| Crystal | Symmetry | System | Theory | Remark | Result | lab value |
|---|---|---|---|---|---|---|
| Ti7Te | Fm-3m, No. 225 | 6 GPa | HSE | - | average DOS within approximately ±0.2 eV of the Fermi level 0.902 states/eV per atom | - |
| LiTaOsSn | F-43m, No. 216 | - | r2SCANh | - | volume per atom 15.7 Å³ per atom | - |
| lithium orthovanadate | I4/mmm, No. 139 | - | GGA-PBEsol | - | shear modulus (VRH average) 97.33 GPa; polycrystalline Young's modulus (Hill) 226.7 GPa; elastic stiffness coefficient c11 315.7 GPa; elastic stiffness coefficient c12 86.79 GPa; elastic stiffness coefficient c13 56.33 GPa; elastic stiffness coefficient c33 114.5 GPa | - |
| molybdenum(VI) oxide-II | - | under +3% shear between [100] and [010] | r2SCAN+rVV10 | - | median photon energy of the optical transitions 5.894 eV; energy difference ΔE with respect to the unstrained lattice 2.478 meV atom⁻¹; shearing stress (τ) 2.142 GPa | - |
| IrCu11 | P-62m | - | SevenNet-l3i5 (machine-learned potential) | - | bulk modulus K 166 GPa | - |
| ScIn2B2N5 | R3m, No. 160 | - | GGA-PBEsol | - | computed E_g^dir 0.670 eV | - |
| HfWTi2Si4 | Pmm2, No. 25 | - | HISS | - | volume per atom 15.2 Å³ per atom | - |
| Ag3BiSe4 | I-42m | - | r²SCAN | - | average DOS within approximately ±0.2 eV of the Fermi level 0.514 states/eV per atom; total energy with respect to the Pc structure -29.79 meV atom⁻¹ | - |
| HfMnCoRh | F-43m, No. 216 | - | WC | - | average DOS within approximately ±0.2 eV of the Fermi level 0.490 states/eV per atom; average band velocity magnitude at E_F 3.293 10⁵ m/s; spin polarization near E_F 29.48 %; maximum local spin moment 3.599 Bohr magnetons | - |
| Zr2Cu3AgSi4 | C222, No. 21 | - | LDA | - | average DOS within approximately ±0.2 eV of the Fermi level 0.236 states/eV per atom | - |
| pyrite-type RuS2 | Pa-3 | - | LDA | - | computed E_g^dir 0.906 eV | smallest direct gap = 1.85 eV |
| CBr3F3Ge | C2/m, No. 12 | - | SOGGA11 | - | computed E_g^dir 3.802 eV | - |
| Ca2ScIn9 | I4/mmm, No. 139 | - | GGA-PBEsol | - | average DOS within approximately ±0.4 eV of the Fermi level 0.482 states/eV per atom | - |
| Ir7Ge | Fm-3m, No. 225 | - | r²SCAN | - | average DOS within approximately ±0.2 eV of the Fermi level 0.680 states/eV per atom | - |
| VRuCoAl | P4mm | - | PET-OMat-S (machine-learned potential) | - | formation energy per atom -0.46 eV per atom | - |
| Y3C | R-3m, No. 166 | 0.5 GPa | r²SCAN | - | average DOS within approximately ±0.2 eV of the Fermi level 1.090 states/eV per atom; average band velocity magnitude at E_F 1.793 10⁵ m/s | - |
| GeSn8C | R3m | - | PET-OMAD-S (machine-learned potential) | - | lowest zone-center optical phonon frequency (negative if imaginary) 20.38 cm^-1 | - |
| Co5Ni | Cmmm, No. 65 | under uniaxial strain of +0.8% in the [100] direction | r²SCAN | - | longest Co–neighbour distance in the first coordination sphere 2.492 Å; ⟨ε_⊥⟩ -0.323 % | - |
| AuZn2Pb | P4/mmm, No. 123 | - | SCAN | - | average DOS within approximately ±0.2 eV of the Fermi level 0.344 states/eV per atom; average band velocity magnitude at E_F 10.41 10⁵ m/s | - |
| zinc-blende SiGe | F-43m | +2% uniaxial strain along [001] | rSCAN | - | electron effective mass m* 0.27 m_e | - |
| Ga3AuO6 | P-1, No. 2 | at the lattice parameters of Sc3AuO6 | r²SCAN | doubtful | electron effective mass m* 0.23 m_e | - |
| IrPt | I4_1/amd, No. 141 | - | LDA | - | average DOS within approximately ±0.2 eV of the Fermi level 1.140 states/eV per atom; average band velocity magnitude at E_F 4.568 10⁵ m/s | - |
| ordered Ta1.5Nb0.5WCo | Pmm2, No. 25 | at the lattice parameters of Ta3NbW2Ru2 | r²SCAN | - | computed E_g 0.00 eV | - |
| Bi5SbS4Te5 | P3m1, No. 156 | +2% (0001) biaxial strain | rev-vdW-DF2 | - | energy difference ΔE with respect to the unstrained lattice 5.318 meV atom⁻¹; mean in-plane stress (negative in compression) 1.397 GPa | - |
| MnRuSi2 | P2_1, No. 4 | - | GGA-PBEsol | - | magnetization M 0.22 μB per atom | - |
| NbMo | Imm2 | - | PET-OMAD-S (machine-learned potential) | - | bulk modulus K 201 GPa | - |
| brownmillerite Sr2In2O5 | - | - | HSE | - | longest In–neighbour distance in the first coordination sphere 2.265 Å | - |
| Pb2SBr2 | R-3m, No. 166 | - | rev-vdW-DF2 | - | volume per atom 31.5 Å³ per atom | - |
| CaSnO3 | P4/mbm | - | GGA-PBEsol | - | formation energy per atom -2.30 eV per atom | - |
| Cu5Sn | Cmmm, No. 65 | - | r²SCAN | - | lattice parameter a 3.831 Å; lattice constant b 10.85 Å; lattice constant c 3.804 Å; D_calc 9.164 g/cm3; mean nearest-neighbour distance 2.567 Å; minimum first-shell distance around Sn 2.681 Å | - |
| LaCoPtSi2 | P4/nmm, No. 129 | - | SevenNet-l3i5 (machine-learned potential) | - | volume per atom 17.2 Å³ per atom | - |
| Ag4Pt4Bi | I4/mmm | - | HSE | - | formation energy per atom -0.02 eV per atom | - |